Simulation summary

Q: What does r²SCAN give for an O atom (neighbours Zn at 2.04 Å (which has 4 O), In at 2.21 Å (5 O), In at 2.26 Å (5 O), In at 2.34 Å (6 O); 3.02 Å from the defect) at an O vacancy (charge +1; the missing O was bonded to 2 In and 3 Zn; nearest metals Zn at 1.9 Å, In at 2.2 Å, Zn at 2.4 Å, Zn at 2.6 Å and In at 2.6 Å) in non-crystalline In-Zn oxide of metal composition In:Zn = 1:1 (remark: a learned potential made the glass; it may ionize in a larger cell; this form is never the stable one in HSE06)?
A: The net s spin on the atom (in its PAW sphere) is 0.005 electrons and the net p spin on the atom (in its PAW sphere) is 0.044 electrons.

Task: estimate the ωB97M-V//r²SCAN+rVV10 result for the reaction O-H* + InEt3 → O-InEt2* + C2H6 (first ligand exchange) on wurtzite ZnO(0001) with a bridging hydroxyl coverage of 5.6 OH/nm² (in-plane supercell area 1.08 nm²) (remark: not checked against measurements; the polar slab has an unscreened field).
Answer: adsorption energy before reaction (negative if bound) -1.84 eV, reaction energy (from the separated reactants to the separated products) -2.03 eV, reaction energy (from the separated reactants to the separated products, at the best site found) -2.33 eV, reaction energy (from the separated reactants to the adsorbed products, before desorption) -2.46 eV and desorption energy of the gaseous product 0.44 eV

Q: What does ωB97M-V//ωB97X-D3(BJ) give for the gas-phase DEA channel Ir(O$_{2}$CH)$_{3}$ + e⁻ → Ir(O$_{2}$CH)$_{2}$ + O$_{2}$CH⁻ (remark: not checked against measurements)?
A: The thermochemical threshold energy at 0 K is -0.08 eV.

Q: What does HSE06 (relaxed in HSE06) give for V_O in a-In-Zn-O (In:Zn = 1:3) (153-atom supercell, sample 5, E$_{F}$ at the CBM, referenced to ½O$_{2}$) (remark: a learned potential made the glass; not checked against measurements)?
A: The lowest formation energy plus long-range migration barrier (charge +2) is 3.32 eV.

Task: estimate the r²SCAN+rVV10 result for a slab model of the tetragonal ZrO$_{2}$ (110) surface (P42/nmc, free-standing, 4 cation layers) (indices based on a 3.6 × 3.6 × 5.2 Å unit cell, F substituted for 2 O per 26 Å² on each face, 2 F per O removed) (remark: not checked against measurements; the film left that phase as it relaxed, and what it became depends on the search; the k-mesh can miss a band edge).
Answer: ionisation energy (mean of both faces) 7.83 eV, electron affinity (mean of both faces) 3.41 eV and computed band gap (counting any surface states) 4.43 eV

Task: estimate the r²SCAN+rVV10 result for one He atom in amorphous SiO2 of low density (at one cell's bottleneck, in a ring of 8 Si and 8 O atoms, centred 2.31 Å from the nearest atom of the undisturbed glass, closest contact He to O 2.44 Å) (remark: not checked against measurements; the glass is a bond-switching model).
Answer: barrier to permeation (highest point of the easiest path through the glass, relative to the free gas) 0.11 eV, barrier to diffusion (highest point of the easiest path through the glass, relative to the lowest site) 0.15 eV and zero-point correction to the barrier to permeation 0.03 eV

Q: What does scalar-relativistic r²SCAN give for the B–Nb pair (neutral atoms, isolated) (lowest-energy spin-unrestricted solution found)?
A: The expectation value of S² (1.5 Å apart) is 2.01 and the expectation value of S² (1.6 Å apart) is 2.01.

Task: estimate the r²SCAN result for a Ga atom (bonded to 4 O; 3.77 Å from the defect) at interstitial H (charge -1; as a hydroxyl; nearest metals Zn at 2.5 Å, In at 2.7 Å, Ga at 2.8 Å, In at 2.8 Å and In at 3.0 Å) in a-InGaZnO (In:Ga:Zn = 1:3:2) (remark: not checked against measurements; a learned potential made the glass; metals trap two of the electrons, and in HSE06 such forms are almost never as stable as charge +1; includes a lasting rearrangement of the glass; without the cell's charged background, about 0.2 eV higher per unit of positive charge; with the core hole its sign may differ).
Answer: initial-state Ga 1s binding-energy shift (relative to its element's mean in the defect-free film) -0.17 eV and initial-state Ga 1s binding-energy shift (relative to the same atom without the defect) -0.05 eV

Task: estimate the LC-ωPBE-D3(BJ)/SMD//B3LYP-D4 with no outer waters result for the aqueous conversion of [Zn(C2H4NO2)(H2O)4]⁺ (octahedral, singlet, ligand bound by 1 amine N and 1 carboxyl O) to [Zn(C2H4NO2)(H2O)2]⁺ (tetrahedral, singlet, ligand bound by 1 amine N and 1 carboxyl O) (balanced by liquid water; ligand, in any protonation state: glycinate) (remark: not checked against measurements).
Answer: standard Gibbs energy change at 25 °C 7.4 kJ/mol

Q: What does r²SCAN+rVV10 on r²SCAN geometries give for an additional indium atom in the amorphous Si$_{2}$N$_{2}$O matrix (q = +1, mean over supercells) (remark: not checked against measurements; a learned potential made the glass; a lower path may be missing)?
A: The barrier to migrate 10 Å from its lowest site is 4.45 eV.

Task: estimate the TASK result for an O vacancy near the interface of amorphous Al$_{2}$O$_{3}$ on the (001) surface of bixbyite In$_{2}$O$_{3}$ (at a depth of 2.4 Å from interface 1 in bixbyite In$_{2}$O$_{3}$) (remark: one site in one model; shallow levels aren't counted).
Answer: stable charge with the Fermi level at the VBM of bixbyite In2O3 2 e and stable charge with the Fermi level at the CBM of bixbyite In2O3 0.00 e

Q: What does optB88-vdW//r²SCAN+rVV10 give for the reaction [C6H17N2Si]* + Ru(cymene)(chd) → [C6H17N2Si]Ru(cymene)* + chd (Ru(cymene)(chd) = (1,3-cyclohexadiene)(p-cymene)ruthenium) at a full inhibitor layer of bis(dimethylamino)dimethylsilane (bound by SiMe2(NMe2)2 → SiC6H17N2* + ½ H2; 1.9 per nm²) on clean Ru(0001) (in-plane cell area 1.57 nm²) (remark: not checked against measurements)?
A: The reaction energy (from the separated reactants to the separated products) is 2.37 eV.